First-principles data

At the PBEsol+D3 level, rhombohedral SrAsH (R3m, #160) (ε_biax = -1.5% in the (0001) plane) shows a conduction-band effective mass of 0.33 m0.

At the hybrid DFT (HSE06) level, NaBaHgSb (F-43m) shows a conduction-band effective mass of 0.20 m0.

At the optB86b-vdW level, tetragonal Na2MgH4 (I4/mmm, #139) (remark: doubtful) shows a conduction-band effective mass of 0.59 m0.

According to HLE16, LiNbO3-type magnesium titanate (R3c, #161) (ε_biax = +1% in the (0001) plane) (remark: doubtful) has a conduction-band effective mass of 2.30 m0.

According to DFT (r2SCAN), tetragonal K3In2Br5 (I4/mmm, #139) (ε_biax = -2.4% in the (100) plane) has a conduction-band effective mass of 0.36 m0.

At the DFT (PBEsol) level, rhombohedral ordered Sc0.4In0.4Ga0.2N (R3m, #160) shows a conduction-band effective mass of 0.36 m0.

According to hybrid DFT (HSE06), cubic cesium manganese chloride (CsMnCl3) (Pm-3m, #221) has a conduction-band effective mass of 0.35 m0.

At the DFT (PBEsol) level, trigonal MgPb5Se2Te4 (P3m1, #156) shows a conduction-band effective mass of 0.20 m0.

According to DFT (r2SCAN), monoclinic Cu4Al2InBS8 (C2, #5) has a conduction-band effective mass of 0.25 m0.

At the HLE17 level, trigonal Mg5ZnSe3Te3 (P3m1, #156) (ε_biax = +1.5% in the (11-20) plane) shows a conduction-band effective mass of 0.23 m0.

At the SG4 level, monoclinic C8H20Cl4Se2Sn (P21/c, #14) shows a conduction-band effective mass of 1.72 m0.

According to r2SCAN+D3(BJ), cubic Rb2NaNF6 (Fm-3m, #225) has a conduction-band effective mass of 1.55 m0.

At the r2SCAN+D3(BJ) level, monoclinic C2I4O2Pt2 (C2/c, #15) (ε_biax = -1.6% in the (010) plane) (remark: doubtful) shows a conduction-band effective mass of 2.11 m0.

At the DFT (PBEsol) level, orthorhombic CuNiSbS3 (P212121, #19) (biaxially strained by +1% in the (001) plane, cell otherwise fixed) (remark: doubtful: the gap is so narrow that the bands may be inverted) shows a conduction-band effective mass of 0.41 m0.

At the DFT (PBEsol) level, elpasolite cesium sodium scandium chloride shows a conduction-band effective mass of 2.67 m0.

At the DFT (PBEsol) level, trigonal Ag2PtF6 (P-3m1, #164) shows a conduction-band effective mass of 1.16 m0.